First-principles data

With r²SCAN+rVV10, we obtain for cubic CoAl(110)/trigonal Li₂ZrF₆(10-10) (remark: this method failed a lab check: work of separation) a work of separation W_sep of 0.296 J/m2.
Calculations on R-3m B6O(01-12) on R-3c Ga2O3(01-12) with r²SCAN+rVV10 yield a work of separation W_sep of 3.30 J/m2, a shortest nearest-neighbor distance across the interface of 1.45 angstrom and an interfacial dipole energy of 2.13 eV.
With r²SCAN+rVV10, we obtain for cubic Nb₃Al₂C(110)/cubic Na(110) a work of separation W_sep of 1.22 J/m2, a shortest nearest-neighbor distance across the interface of 2.81 angstrom and a ΔΦ (Nb₃Al₂C relative to Na) of 1.21 eV.
With r²SCAN+rVV10, we obtain for rhombohedral Ti₈C₅(0001)/monoclinic La₂Si₂O₇(001) (remark: this method failed a lab check: work of separation) a work of separation W_sep of 2.33 J/m2.
Calculations on Pm-3m PaIr3(100) on Fm-3m MgO(100) with r²SCAN+rVV10 (remark: this method failed a lab check: work of separation) yield a work of separation W_sep of 1.80 J/m2.
With r²SCAN+rVV10, we obtain for P4/mbm Mo3B2(201) on F-43m AlSb(110) (remark: this method failed a lab check: work of separation) a work of separation W_sep of 2.12 J/m2.
Calculations on orthorhombic Si₂N₂O(110)/rhombohedral InGaZnO₄(11-20) with r²SCAN+rVV10 yield a work of separation W_sep of 2.13 J/m2, a shortest nearest-neighbor distance across the interface of 1.62 angstrom and an interfacial dipole energy of 1.44 eV.
Calculations on rhombohedral Sb(0001)/cubic SrCl₂(111) with r²SCAN+rVV10 (remark: this method failed a lab check: work of separation) yield a work of separation W_sep of 0.171 J/m2.
Calculations on cubic CsCl(110)/cubic InP(110) with r²SCAN+rVV10 yield a work of separation W_sep of 0.369 J/m2, a shortest nearest-neighbor distance across the interface of 3.08 angstrom and an interfacial dipole energy of -1.99 eV.
Calculations on V(110) on C-ended Ti3AlC(001) (antiperovskite structure) with r²SCAN+rVV10 yield a work of separation W_sep of 4.50 J/m2, a work of adhesion (capped at twice the metal surface energy) of 4.50 J/m2, a Young contact angle θY of 57.3 ° and a metal–substrate distance of 1.62 angstrom.
Calculations on tetragonal In(001)/monoclinic AsS₂(100) with r²SCAN+rVV10 (remark: this method failed a lab check: work of separation) yield a work of separation W_sep of 0.561 J/m2.
Calculations on cubic LiCl(100)/monoclinic In₂Ge₂O₇(111), fit 2 with r²SCAN+rVV10 yield a work of separation W_sep of 0.752 J/m2, a shortest nearest-neighbor distance across the interface of 1.86 angstrom and an interfacial dipole energy of 0.206 eV.